Ag5Cu [P-3m1, no. 164] / hybrid DFT (HSE06) (remark: without LO-TO splitting) / highest zone-center phonon: 180 cm⁻¹